DFT results

- hydroxylated α-Al2O3(0001), with 15.3 bridging OH per nm², recoil ejection of H from the surface, kick along the outward normal to the H atom, which has 1 H-O bond to the surface and is outermost, 1.37 nm² cell at 0 K: r2SCAN meta-GGA interatomic distance in the H–O bond to the surface before momentum transfer 0.96 Å, q_Bader of the kicked H (before the kick) 0.64 e, mean Bader charge on the bonded O neighbors before the kick -1.47 e